r²SCAN gives CdAu2SnS4 [C2/m] a net magnetic moment of 0.00 μB/atom.
r²SCAN predicts that Co4Ni4Pd [I4/mmm] has a net magnetic moment of 1.17 μB/atom.
r2SCAN+rVV10 gives PbTe3 [P4/mmm] a net magnetic moment of 0.00 μB/atom.
r2SCAN+rVV10 gives BST50 (BaSrTi2O6) [Cm] a net magnetic moment of 0.00 μB/atom.